Simulation summary

Al4CN2O [I-42m] / r2SCAN meta-GGA / average volume per atom 11 A^3/atom
Ga2MgGe [P4/mmm] / r2SCAN meta-GGA (remark: doubtful: it relaxed to a cell whose proportions differ from the given one's by over 8%) / average volume per atom 18 A^3/atom